Computed values

Within HSE06, GaCuAu2Sc4 (11-20) (R-3m) (9.4 Å film) is found to have a mean density of states in a window of roughly ±0.2 eV centred on EF of 0.438 states/eV per atom.
Within r2SCAN+SOC, TaW2MoP4 (P-6m2) is found to have a mean density of states in a window of roughly ±0.2 eV centred on EF of 0.390 states/eV per atom.